First-principles data

polar o-HfO2 co-doped on the cation sublattice with Sr (3.12%) and W (3.12%), stress-free, one quasi-random Hf30SrWO64 cell
functional: r2SCAN
remark: not checked against measurements
computed band gap (counting any defect levels): 2.81 eV

wurtzite GaN with Zn on 25% of the cation sites and Mo on 8.33% of the cation sites, stress-free, one quasi-random Ga32Zn12Mo4N48 cell, lowest unconstrained path found for polarization reversal in 48 formula units
functional: HSE06 on r2SCAN+rVV10 geometries
remark: an electronic state is unsure; a structure has almost no gap, so the k-mesh may be too coarse
computed band gap (at the transition state): 0.82 eV